Calculated properties

DFT-LDA run on LiLuPdSi [F4̄3m] finished: me* = 0.43 m0
DFT (PBEsol) run on GeNdPt₂Si [I4mm], (1+1) SL finished: atomic volume = 17.8 Å3/atom
PET-OMat-S+D3(BJ) (machine-learned potential) run on CsScTe₂ [R3̄m] finished: formation enthalpy = -1.25 eV atom⁻¹
WC run on CoNiInBi [Pmn21] finished: DOS within ~0.4 eV of EF = 0.841 states/eV per atom
HSE06 hybrid DFT run on CoSe, free-standing 2D crystal, bilayer, one layer rotated by 180°, Se directly above Se finished: work function = 4.59 eV
r2SCAN meta-GGA run on Ga₂HgNi₂Zn [P4̄m2], (2+2) SL finished: DOS within ~0.4 eV of EF = 0.397 states/eV per atom
PET-MAD-S 1.6 (machine-learned potential) run on Al₄OsRu [Pmc2₁], (1+1) SL finished: atomic volume = 13.9 Å3/atom
PET-OMat-S (machine-learned potential) run on Ag₃Ca₄Cu₃Ga₂ [R3̄m], (1+1) SL finished: atomic volume = 20.3 Å3/atom
PET-OMAD-S (machine-learned potential) run on Al₃Cu₂Sc [P6/mmm] finished: formation enthalpy = -0.36 eV atom⁻¹
AM05 run on Ca₂GePd₄Si₂Sn [P4mm], (1+1) SL finished: calculated VBM–CBM gap = 0.00 eV
HSE06 hybrid DFT run on LaCmBr6 [P-6] finished: maximum local spin moment = 6.792 μ_B
SCAN+rVV10 run on CrMn₂Ti₂W [P4mm], (1+1) SL finished: formation enthalpy = -0.03 eV atom⁻¹
DFT (PBEsol) run on Fe₂GeMn₂Sc₄Si₃ [Pm], (2+2) SL finished: magnetic moment = 0.40 Bohr magnetons per atom
HSE12s run on AlB₄Ti [P6/mmm], (1+1) SL finished: calculated VBM–CBM gap = 0.00 eV
DFT (PBEsol) run on CdN₄NiSn₂ [I4̄], (1+1) SL finished: magnetic moment = 0.25 Bohr magnetons per atom
AM05 run on ClCuINa [P3m1] finished: calculated VBM–CBM gap = 1.52 eV